Relaxed structures from a DFT study of these cases:
- the reaction Hf(N2H4)* + N2H4(g) → Hf(N2H4)2* at a top Hf atom (originally bonded to 6 F; already out on the surface, 6.3 Å from its lattice site) on fluorinated monoclinic HfO2(-111), with 18.3 F per nm²
- the reaction Hf(N2H4)2* + 4 F* → Hf vacancy + HfF4(N2H4)2(g) at a top Hf atom (originally bonded to 6 F; already out on the surface, 6.3 Å from its lattice site) on fluorinated monoclinic HfO2(-111), with 18.3 F per nm²
- the reaction Hf* + 4 F* → Hf vacancy + HfF4(g) at a top Hf atom (originally bonded to 6 F; already out on the surface, 6.3 Å from its lattice site) on fluorinated monoclinic HfO2(-111), with 18.3 F per nm²
- the reaction Hf* + 4 F* + 2 N2H4(g) → Hf vacancy + HfF4(N2H4)2(g) at a top Hf atom (originally bonded to 6 F; already out on the surface, 6.3 Å from its lattice site) on fluorinated monoclinic HfO2(-111), with 18.3 F per nm²
- a top Hf atom (originally bonded to 6 F; already out on the surface, 6.3 Å from its lattice site) carrying 1 N2H4 on fluorinated monoclinic HfO2(-111), with 18.3 F per nm²
- a top Hf atom (originally bonded to 6 F; already out on the surface, 6.3 Å from its lattice site) carrying 2 N2H4 on fluorinated monoclinic HfO2(-111), with 18.3 F per nm²

They can include metastable forms and reference structures, such as a clean host or a free molecule. Learned potentials proposed many of the starting structures, and made any amorphous part.

A slab (F48H8Hf36N4O48), relaxed in r2SCAN+rVV10 with the first 48 atoms held:
144
Lattice="11.8704 0 0 -4.9449 11.0328 0 0 0 30" pbc="T T F"
F 9.338 1.95 6.002
F 3.736 5.632 6
F -1.868 9.308 6
F 6.496 1.331 6.55
F 0.893 5.012 6.549
F 7.156 8.689 6.55
F 2.478 2.904 6.79
F 8.741 6.584 6.793
F 3.136 10.257 6.793
F -0.059 2.375 6.91
F 6.208 6.051 6.912
F 0.603 9.726 6.913
F 7.902 3.656 7.112
F 2.297 7.333 7.113
F -3.308 11.009 7.113
F 10.588 0.273 7.436
F 4.982 3.952 7.436
F -0.624 7.63 7.437
O 4.238 0.622 7.831
Hf 9.644 2.478 7.787
O -1.368 4.301 7.831
Hf 4.039 6.155 7.787
O 4.898 7.978 7.832
Hf -1.566 9.832 7.787
Hf 6.326 0.195 8.047
Hf 0.721 3.875 8.045
Hf 6.986 7.552 8.046
Hf 3.796 2.488 8.232
Hf -1.809 6.166 8.234
Hf 4.457 9.844 8.233
F 8.348 0.873 8.5
F 2.743 4.551 8.499
F -2.862 8.229 8.502
Hf 0.484 0.349 8.714
Hf 6.749 4.027 8.713
Hf 1.143 7.705 8.713
F 1.806 2.053 8.871
O 5.873 2.157 8.941
F 8.072 5.729 8.873
O 0.267 5.835 8.941
F 2.467 9.407 8.875
O 6.533 9.512 8.942
O -0.677 2.062 9.205
O 5.588 5.74 9.205
O -0.017 9.419 9.206
O 8.494 3.226 9.455
O 2.889 6.904 9.455
O -2.716 10.583 9.456
O 3.791 2.911 10.187
O -1.787 6.581 10.177
O 4.49 10.314 10.153
O 6.593 0.196 10.473
O 1.017 3.872 10.542
O 7.268 7.559 10.477
O 0.215 0.261 10.801
O 6.476 3.949 10.814
O 0.884 7.615 10.826
Hf 5.467 1.998 11.111
Hf -0.103 5.663 11.141
Hf 6.163 9.315 11.072
O 4.853 7.779 11.186
O 4.203 0.413 11.269
Hf -0.271 2.308 11.257
O -1.383 4.086 11.273
Hf 5.971 6.004 11.298
Hf 0.378 9.673 11.298
Hf 8.541 3.516 11.511
Hf 2.932 7.151 11.502
Hf -2.673 10.832 11.493
O 9.671 1.693 11.634
O 4.024 5.361 11.56
O -1.564 9.048 11.557
Hf 8.351 0.122 11.683
Hf -2.834 7.462 11.738
Hf 2.783 3.777 11.816
O 1.767 1.818 12.05
O 8.012 5.552 11.993
O 2.441 9.23 11.998
O 7.235 1.914 12.262
O -3.963 9.263 12.3
O 1.644 5.602 12.382
O 5.045 10.12 12.603
O 4.466 2.818 12.702
O -1.162 6.539 12.663
F -0.14 2.703 13.314
O 5.973 6.383 13.336
O 0.493 10.004 13.357
O 8.712 3.695 13.595
O 3.293 7.417 13.58
O -2.281 10.969 13.645
O 8.06 0.059 13.887
O 2.385 3.634 13.949
O -3.247 7.352 13.862
O 0.143 0.137 13.984
Hf 7.637 5.42 14.096
Hf 2.206 9.139 14.1
Hf 1.496 1.645 14.159
F 0.778 7.504 14.201
Hf 7.696 2.151 14.411
O 6.421 3.787 14.457
F -0.05 5.168 14.536
F 6.203 8.791 14.549
Hf -3.558 9.383 14.498
Hf 5.197 10.76 14.49
Hf 1.969 5.64 14.645
F 5.701 1.329 14.692
F 9.785 1.681 14.73
Hf -1.288 6.9 14.715
Hf 4.489 3.375 14.786
O -1.549 8.913 14.914
O 4.014 5.291 14.989
Hf -0.619 10.693 15.02
Hf 4.848 7.1 15.081
F 3.33 1.643 15.243
F 3.977 9.25 15.314
F 9.254 5.498 15.457
F 6.628 6.156 15.725
F 1.219 9.819 15.732
F 2.628 7.249 15.839
F 0.613 2.276 15.859
F -3.339 11.025 15.944
F 8.025 8.525 16.227
F 7.843 2.142 16.326
F 1.687 4.792 16.352
F 5.9 10.895 16.446
H 10.305 3.297 16.532
F -0.482 6.851 16.464
F 4.827 3.128 16.64
F 5.036 7.607 16.918
F -0.791 10.776 16.903
N 10.507 2.759 17.368
H 0.275 3.998 17.493
Hf 0.281 1.105 17.651
H -3.525 9.562 17.815
H 9.69 2.748 17.968
N -0.206 3.3 18.065
H 6.415 8.685 18.146
F 2.037 1.514 18.249
N -4.075 10.093 18.489
H -0.46 3.689 18.965
N 6.766 9.177 18.966
F 11.075 0.985 19.244
H 6.006 9.766 19.294
H -3.451 10.261 19.275

A slab (F48H8Hf36N4O48), relaxed in r2SCAN+rVV10 with the first 48 atoms held:
144
Lattice="11.8704 0 0 -4.9449 11.0328 0 0 0 30" pbc="T T F"
F 9.338 1.95 6.002
F 3.736 5.632 6
F -1.868 9.308 6
F 6.496 1.331 6.55
F 0.893 5.012 6.549
F 7.156 8.689 6.55
F 2.478 2.904 6.79
F 8.741 6.584 6.793
F 3.136 10.257 6.793
F -0.059 2.375 6.91
F 6.208 6.051 6.912
F 0.603 9.726 6.913
F 7.902 3.656 7.112
F 2.297 7.333 7.113
F -3.308 11.009 7.113
F 10.588 0.273 7.436
F 4.982 3.952 7.436
F -0.624 7.63 7.437
O 4.238 0.622 7.831
Hf 9.644 2.478 7.787
O -1.368 4.301 7.831
Hf 4.039 6.155 7.787
O 4.898 7.978 7.832
Hf -1.566 9.832 7.787
Hf 6.326 0.195 8.047
Hf 0.721 3.875 8.045
Hf 6.986 7.552 8.046
Hf 3.796 2.488 8.232
Hf -1.809 6.166 8.234
Hf 4.457 9.844 8.233
F 8.348 0.873 8.5
F 2.743 4.551 8.499
F -2.862 8.229 8.502
Hf 0.484 0.349 8.714
Hf 6.749 4.027 8.713
Hf 1.143 7.705 8.713
F 1.806 2.053 8.871
O 5.873 2.157 8.941
F 8.072 5.729 8.873
O 0.267 5.835 8.941
F 2.467 9.407 8.875
O 6.533 9.512 8.942
O -0.677 2.062 9.205
O 5.588 5.74 9.205
O -0.017 9.419 9.206
O 8.494 3.226 9.455
O 2.889 6.904 9.455
O -2.716 10.583 9.456
O 3.782 2.906 10.194
O -1.787 6.569 10.171
O 4.48 10.304 10.155
O 6.581 0.209 10.467
O 1.009 3.858 10.532
O 7.27 7.552 10.462
O 0.213 0.261 10.8
O 6.48 3.944 10.814
O 0.873 7.608 10.821
Hf 5.459 2.003 11.112
Hf -0.072 5.648 11.119
Hf 6.149 9.316 11.067
O 4.869 7.772 11.185
O 4.197 0.42 11.283
Hf -0.274 2.301 11.26
O -1.371 4.084 11.321
Hf 5.965 5.988 11.291
Hf 0.369 9.674 11.298
Hf 8.541 3.505 11.52
O 4.025 5.357 11.537
Hf 2.93 7.143 11.513
Hf -2.678 10.842 11.492
O 9.654 1.697 11.602
O -1.578 9.04 11.555
Hf 8.34 0.125 11.686
Hf -2.857 7.456 11.697
Hf 2.768 3.784 11.842
O 8.02 5.547 12.003
O 2.41 9.243 11.97
O 1.75 1.813 12.072
O 7.222 1.91 12.28
O -3.976 9.255 12.292
O 1.667 5.592 12.351
O -1.182 6.542 12.624
O 5.086 10.187 12.598
O 4.468 2.865 12.713
O 5.957 6.266 13.343
F -0.212 2.526 13.367
O 0.462 10.006 13.367
O 3.437 7.559 13.517
O 8.68 3.672 13.614
O -2.297 10.904 13.629
O 8.043 0.022 13.873
O -3.245 7.334 13.856
O 2.304 3.597 13.977
F 0.828 7.465 13.961
Hf 7.643 5.389 14.116
Hf 2.21 9.121 14.085
O 0.201 0.016 14.168
Hf 1.462 1.625 14.228
F -0.098 4.987 14.293
Hf 7.673 2.103 14.446
F 6.165 8.7 14.443
Hf -3.532 9.318 14.443
Hf 5.183 10.718 14.524
F 5.668 1.305 14.633
O 6.43 3.772 14.62
Hf -1.214 6.829 14.593
F 9.751 1.628 14.778
Hf 4.473 3.381 14.779
O 3.92 5.284 14.942
Hf 1.799 5.534 14.855
Hf 4.817 7.068 15.015
O -1.528 8.793 15.01
Hf -0.633 10.632 15.036
F 3.351 1.626 15.156
F 3.951 9.263 15.372
F 9.325 5.551 15.453
F 6.677 6.24 15.716
F 1.143 9.633 15.726
F 2.592 7.245 15.753
F -2.805 10.784 15.98
F 0.735 1.786 16.088
F 0.123 6.56 16.077
F 7.705 1.824 16.33
F 7.694 8.942 16.324
F 1.731 4.514 16.44
F 5.866 10.763 16.461
F 4.569 3.151 16.687
F 4.515 0.074 16.889
F 4.944 7.524 16.898
Hf -4.216 10.857 17.659
H 3.227 1.117 17.843
H 2.81 3.165 18.061
H 6.195 8.517 18.118
H 1.226 2.859 18.249
N 2.388 1.244 18.415
H 4.302 9.308 18.355
N 2.143 2.655 18.629
N 6.261 9.35 18.707
F -3.037 9.745 18.681
F -0.274 1.006 18.769
H 4.845 10.728 18.962
N 4.903 9.719 19.062
H 2.64 0.851 19.319
H 6.717 9.048 19.564

A slab (F48H8Hf36N4O48), relaxed in r2SCAN+rVV10 with the first 48 atoms held:
144
Lattice="11.8704 0 0 -4.9449 11.0328 0 0 0 30" pbc="T T F"
F 9.338 1.95 6.002
F 3.736 5.632 6
F -1.868 9.308 6
F 6.496 1.331 6.55
F 0.893 5.012 6.549
F 7.156 8.689 6.55
F 2.478 2.904 6.79
F 8.741 6.584 6.793
F 3.136 10.257 6.793
F -0.059 2.375 6.91
F 6.208 6.051 6.912
F 0.603 9.726 6.913
F 7.902 3.656 7.112
F 2.297 7.333 7.113
F -3.308 11.009 7.113
F 10.588 0.273 7.436
F 4.982 3.952 7.436
F -0.624 7.63 7.437
O 4.238 0.622 7.831
Hf 9.644 2.478 7.787
O -1.368 4.301 7.831
Hf 4.039 6.155 7.787
O 4.898 7.978 7.832
Hf -1.566 9.832 7.787
Hf 6.326 0.195 8.047
Hf 0.721 3.875 8.045
Hf 6.986 7.552 8.046
Hf 3.796 2.488 8.232
Hf -1.809 6.166 8.234
Hf 4.457 9.844 8.233
F 8.348 0.873 8.5
F 2.743 4.551 8.499
F -2.862 8.229 8.502
Hf 0.484 0.349 8.714
Hf 6.749 4.027 8.713
Hf 1.143 7.705 8.713
F 1.806 2.053 8.871
O 5.873 2.157 8.941
F 8.072 5.729 8.873
O 0.267 5.835 8.941
F 2.467 9.407 8.875
O 6.533 9.512 8.942
O -0.677 2.062 9.205
O 5.588 5.74 9.205
O -0.017 9.419 9.206
O 8.494 3.226 9.455
O 2.889 6.904 9.455
O -2.716 10.583 9.456
O 3.785 2.91 10.193
O -1.785 6.578 10.17
O 4.481 10.305 10.158
O 6.581 0.208 10.469
O 1.008 3.857 10.524
O 7.275 7.555 10.465
O 0.215 0.26 10.801
O 6.483 3.944 10.815
O 0.872 7.614 10.816
Hf 5.459 2.004 11.113
Hf -0.072 5.648 11.116
Hf 6.146 9.316 11.071
O 4.871 7.769 11.171
O 4.197 0.42 11.293
Hf -0.271 2.301 11.255
O -1.376 4.087 11.302
Hf 5.97 5.989 11.287
Hf 0.374 9.673 11.289
Hf 8.545 3.502 11.519
O 4.035 5.357 11.547
Hf 2.93 7.142 11.51
Hf -2.68 10.848 11.497
O 9.654 1.692 11.605
O -1.575 9.047 11.562
Hf 8.342 0.121 11.694
Hf -2.852 7.46 11.698
Hf 2.764 3.791 11.84
O 8.027 5.546 12.005
O 2.412 9.241 11.972
O 1.754 1.821 12.072
O 7.221 1.909 12.285
O 1.666 5.598 12.323
O -3.974 9.258 12.297
O -1.179 6.543 12.629
O 5.073 10.161 12.616
O 4.462 2.855 12.713
F -0.231 2.567 13.326
O 5.976 6.288 13.338
O 0.479 10.003 13.359
O 3.46 7.567 13.503
O 8.699 3.667 13.618
O -2.298 10.891 13.662
O 8.052 0.028 13.886
O -3.232 7.351 13.854
O 2.316 3.622 13.98
F 0.824 7.479 13.965
O 0.18 0.044 14.098
Hf 7.662 5.39 14.113
Hf 2.228 9.113 14.09
Hf 1.43 1.66 14.237
F -0.087 5.004 14.306
Hf 7.682 2.109 14.448
Hf -3.545 9.336 14.443
F 6.205 8.712 14.49
Hf 5.201 10.725 14.536
F 5.666 1.313 14.644
O 6.425 3.781 14.573
Hf -1.207 6.859 14.593
F 9.751 1.621 14.843
Hf 4.468 3.379 14.771
O 3.922 5.288 14.947
Hf 1.792 5.514 14.925
Hf 4.829 7.056 14.983
O -1.541 8.831 15.033
Hf -0.617 10.648 14.98
F 3.331 1.617 15.179
F 9.342 5.563 15.443
F 3.976 9.249 15.374
F 6.688 6.229 15.711
F 2.569 7.275 15.724
F 1.173 9.691 15.72
F 0.586 2.185 15.879
F -3.117 10.899 16.028
F 0.118 6.565 16.093
F 7.668 1.883 16.338
F 7.834 8.745 16.359
F 1.808 4.55 16.535
F 5.982 10.599 16.456
F 4.634 3.134 16.67
F 4.893 7.42 16.893
F -0.585 10.966 16.885
Hf -4.205 10.42 17.815
H 1.353 2.467 17.899
H 2.971 2.657 17.968
H 3.213 0.566 18.121
H 6.101 8.13 18.138
H 4.25 8.986 18.362
N 2.17 2.282 18.469
N 2.337 0.846 18.57
F 11.556 0.597 18.85
N 6.199 8.938 18.758
F -3.048 9.316 18.864
H 4.84 10.377 19
N 4.85 9.365 19.088
H 2.448 0.634 19.559
H 6.613 8.583 19.617
